Compound  Space group  Case  Method  Calculated band-gap energy [eV]  experiment
Bi7SbSe12  Pm  on the lattice of Bi7SbS12  HSE12  1.4  -
HfRh  #123  -  HSE06  0.0  HfRh (phase not stated): band gap 0 eV (a metal, no gap)
K$_2$AuCuTe$_2$  #12  -  HSE06  2.1  -
ordered GaTe$_{0.5}$S$_{0.5}$  #123  under 3 GPa pressure  LDA  0.0  -
SiCoGe  Pnma  -  N12  0.0  -
Pt$_2$NiRu$_3$  #160  -  optB86b-vdW  0.0  -
Ni2Cu2Al3  I4mm  -  r2SCAN+rVV10  0.0  -
Fe$_4$CoNi$_{15}$  #123  -1% uniaxial deformation along [110]  HSE06  0.0  -
C$_4$H$_2$N$_2$O$_4$  #14  -  HSEsol  3.8  -
Sc2O2Se  P-3m1  on the lattice of Tm2O2Se  HSEsol  1.8  -
TiNb5Al2  P-4m2  -  vdW-DF2  0.0  -
Cr$_3$GaHfSe$_8$  #160  moments aligned ↑↑↓  HSE06  0.9  -
carbon diselenide  #60  under 6 GPa pressure  HISS  1.6  -
C$_8$H$_8$OSe$_2$  #2  under 1 GPa pressure  DD-r2SCANH  3.4  -
In$_2$CoNiBi$_2$  #160  -  PBEsol  0.0  -
Ruddlesden-Popper Ba$_2$ZrO$_4$  #139  +3% [001] uniaxial strain, lateral dimensions fixed  OFR2  3.3  -